Calculated properties

(2×1) Si(100) with H on every dimer atom, one each, etch step (*Si)2(*SiH)SiH + F2(g) → (*Si)2SiHF + *SiHF (F2 breaking the Si-Si dimer bond; doped with P; P in place of a subsurface Si, two bonds from the site), surface area of 1.18 nm² per cell / r²SCAN+rVV10 / length of the new Si-F bond in the product (shorter of two): 1.60 Å / length of the new Si-F bond in the product (longer of two): 1.60 Å
isolated neutral Fe–Bi diatomic system, lowest unrestricted SCF solution located / scalar-relativistic r²SCAN / expectation value of S² (1.4 Å apart): 3.90 / expectation value of S² (1.5 Å apart): 3.89 / expectation value of S² (1.6 Å apart): 1.14 / expectation value of S² (1.8 Å apart): 1.45 / expectation value of S² (2 Å apart): 8.85 / expectation value of S² (2.2 Å apart): 8.86
interstitial N2 in amorphous In-Ga-O (In:Ga = 2:1), site next to a void, relaxing at q = 0 to an N2 molecule with no N–metal bonds, Fermi level at the CBM, referenced to gas-phase N2 / HSE06 (remark: a learned potential made the glass; not checked against measurements; without dispersion; one site in one model) / formation energy (charge 0): 1.43 eV
cubic BAs in F-43m, interstitial Ta, charge +1, no free-carrier scattering / PBEsol (partly with r²SCAN force constants) + T-matrix and Boltzmann transport (remark: the same calculation in r2SCAN missed its lab check on dopants that give free carriers; rough, as it's largely extrapolated to long waves; from a small supercell, whose images affect the defect strongly) / lattice thermal conductivity at 300 K (1e21 defects/cm³): 19.6 W/(m K)